formula	space group	case	functional	result
NaZnSb	P4/nmm	+2% biaxial strain in the (001) plane	DFT (LDA)	density of electronic states g(E) within roughly 0.2 eV on either side of the Fermi level 0.110 states/eV per atom
PdIn	Pm-3m	-	DFT-r2SCAN	density of electronic states g(E) within roughly 0.2 eV on either side of the Fermi level 0.310 states/eV per atom; mean Fermi velocity ⟨v_F⟩ 11.50 10⁵ m/s
rock-salt TaC	Fm-3m	-	DFT-PBE	density of electronic states g(E) within roughly 0.2 eV on either side of the Fermi level 0.310 states/eV per atom; mean Fermi velocity ⟨v_F⟩ 9.716 10⁵ m/s
cubic HfNi2Al	Fm-3m	lattice parameters set to HfPd2Al values	DFT (LDA)	density of electronic states g(E) within roughly 0.2 eV on either side of the Fermi level 0.771 states/eV per atom; mean Fermi velocity ⟨v_F⟩ 3.825 10⁵ m/s; largest on-site spin moment 0.000 μB